DFT results

Y2Rh3Cu (R-3m, No. 166), neutral missing Y atom, 24-atom cell by DFT-r2SCAN (remark: doubtful: the average over energy may be far from the value at the Fermi level itself, and can even change the other way) => density of states within about 0.4 eV of the Fermi level 0.721 states/eV per atom
pyrochlore Y2V2O7, Hf on the vanadium site, 1 in 8 by DFT-HSE06 => density of states within about 0.4 eV of the Fermi level 0.000 states/eV per atom, net spin moment of the cell 7 μB, largest spin moment on one atom 0.886 μB
Y2IrGa3 (P6_3/mmc, No. 194), Si on the Ga site, 1 in 18 by BLYP => density of states within about 0.4 eV of the Fermi level 0.615 states/eV per atom
WB (C2/c, No. 15), Cl on the B site, 1 in 14 by DFT-r2SCAN => density of states within about 0.4 eV of the Fermi level 0.353 states/eV per atom
TaWMo2Se8 (Imm2, No. 44), Ga on the Mo site, 1 in 4 by HSE06+D3(BJ) (remark: doubtful: the cells may differ in a second way, such as a distortion that only some of them made, so their differences needn't come from the stated change) => density of states within about 0.4 eV of the Fermi level 0.289 states/eV per atom
ZrTiSe4 (P2/m), Bi substituting for Se (next to 2 Ti and 1 Zr), 1 in 16 by MS-B86bl => density of states within about 0.4 eV of the Fermi level 0.340 states/eV per atom
AuAg2SiSe4 (I-42m, No. 121), Sb on the Si site, 1 in 4 by rVV10 => density of states within about 0.4 eV of the Fermi level 0.456 states/eV per atom
HfTi2In (P4/mmm, No. 123), Zn on the In site, 1 in 8 by rev-vdW-DF2 => density of states within about 0.4 eV of the Fermi level 1.181 states/eV per atom
Hf4SeS (P-6m2), Mo substituting for Hf (3-fold site), 1 in 16 by DFT (LDA) => density of states within about 0.4 eV of the Fermi level 0.598 states/eV per atom
CaPd12 (P6/mmm, No. 191), Cd on the Pd site (15-fold site), 8.33% Cd by DFT-HSE06 (remark: doubtful) => density of states within about 0.4 eV of the Fermi level 0.715 states/eV per atom
Mn4ZnGaC2 (P-6m2, No. 187), neutral missing Ga atom, 32-atom cell by r2SCAN+rVV10 => density of states within about 0.4 eV of the Fermi level 0.417 states/eV per atom, spin polarisation near the Fermi level -29.08 %, net spin moment of the cell 38.62 μB, largest spin moment on one atom 2.558 μB
RhNi2Zn3 (P4/mmm, No. 123) by AM05 => density of states within about 0.4 eV of the Fermi level 0.422 states/eV per atom
Y2IrPdC (P4/mmm), neutral Ir vacancy, 40-atom cell by DFT-HSE06 => density of states within about 0.4 eV of the Fermi level 0.318 states/eV per atom
Mg3Pd (P6_3cm, No. 185), neutral antisite Pd on the Mg sublattice (site 4 of 4), 24-atom cell by r2SCAN+SOC => density of states within about 0.4 eV of the Fermi level 0.405 states/eV per atom
Ti2InAl (P4/mmm) by DFT-HSE06 => density of states within about 0.4 eV of the Fermi level 0.539 states/eV per atom, shear modulus (Hill average) 75.92 GPa, Young's modulus (Hill average) 186.6 GPa, elastic constant C11 234.9 GPa, elastic constant C12 50.41 GPa, elastic constant C13 68.41 GPa
Ti3NbGe5Si3 (P2, No. 3), neutral missing Si atom (next to 5 Ge, 1 Nb, 4 Si and 4 Ti), 36-atom cell by DFT-r2SCAN => density of states within about 0.4 eV of the Fermi level 0.389 states/eV per atom
Ni2AgAl3 (P3m1) by MS-PBEl => density of states within about 0.4 eV of the Fermi level 0.478 states/eV per atom
Ag4In5 (C2/m, No. 12), Zn on the In site (10-fold site), 1 in 15 by DFT-r2SCAN => density of states within about 0.4 eV of the Fermi level 0.297 states/eV per atom
Ti3CrAl2C2 (P3m1, No. 156), vanadium on the Ti site (site 3 of 3), 1 in 12 by HSEsol+SOC => density of states within about 0.4 eV of the Fermi level 0.341 states/eV per atom
La2Ir3PdAl4 (P-4m2, No. 115) by optB88-vdW => density of states within about 0.4 eV of the Fermi level 0.646 states/eV per atom
Rh4Cu5 (I4/mmm, No. 139), neutral missing Cu atom (next to 4 Cu and 8 Rh), 27-atom cell by DFT-r2SCAN => density of states within about 0.4 eV of the Fermi level 1.100 states/eV per atom
MoSi2-type Ti2Pd (I4/mmm, No. 139), Au on the Pd site, 1 in 9 by DFT-HSE06 => density of states within about 0.4 eV of the Fermi level 0.512 states/eV per atom
Hf2Ir2CoNiAl2 (P-4m2, No. 115), Ga on the Al site, 25% Ga by DFT-r2SCAN => density of states within about 0.4 eV of the Fermi level 0.419 states/eV per atom, spin polarisation near the Fermi level 30.69 %, net spin moment of the cell 2.303 μB, largest spin moment on one atom 1.433 μB
HfZr2O (C2/c, No. 15) by DFT-PBEsol => density of states within about 0.4 eV of the Fermi level 0.558 states/eV per atom, energy of mixing from Zr3O and Hf3O in the R-3c structure 2.496 meV/atom
Ca2Ta3NbRu6 (I4mm, No. 107) by DFT-PBEsol => density of states within about 0.4 eV of the Fermi level 0.568 states/eV per atom, shear modulus (Hill average) 80.55 GPa, Young's modulus (Hill average) 205.5 GPa, highest zone-centre vibration of the computed cell 263.9 cm⁻¹, energy of mixing from CaNb2Ru3 and CaTa2Ru3 in the P4/mmm structure 0.310 meV/atom, Poisson's ratio (Hill average) 0.275
ScCu9In2 (C2/m, No. 12) by r2SCAN+D3(BJ) => density of states within about 0.4 eV of the Fermi level 0.455 states/eV per atom
La2CoPdC (P4/mmm), Zn substituting for Pd, 1 in 6 by DFT (LDA) => density of states within about 0.4 eV of the Fermi level 0.592 states/eV per atom
Ru3NiAl6 (Amm2, No. 38), neutral missing Ru atom (next to 9 Al, 1 Ni and 4 Ru), 30-atom cell by r2SCAN-L => density of states within about 0.4 eV of the Fermi level 0.372 states/eV per atom
TiAgCuAl9 (P4mm), Ga substituting for Al (next to 8 Al, 2 Cu and 2 Ti), 1 in 36 by DFT-PBEsol => density of states within about 0.4 eV of the Fermi level 0.403 states/eV per atom
SnGe14C (P3m1, No. 156), neutral C self-interstitial, 48-atom cell by DFT-PBEsol => density of states within about 0.4 eV of the Fermi level 0.114 states/eV per atom
Hf2WAl2Ga (C2/m, No. 12) by N12 => density of states within about 0.4 eV of the Fermi level 0.603 states/eV per atom, energy of mixing from Hf2WAl3 and Hf2WGa3 in the R-3m structure -5.124 meV/atom
Sc9ZrAl2 (P4/mmm, No. 123), neutral antisite Zr on the Sc sublattice (site 3 of 4), 24-atom cell by SCAN+rVV10 => density of states within about 0.4 eV of the Fermi level 1.220 states/eV per atom